Simulation summary

DFT-LDA predicts that NiCoHfSi2 in P4/nmm has a density of electronic states g(E) within roughly 0.2 eV on either side of the Fermi level of 0.524 states/eV per atom.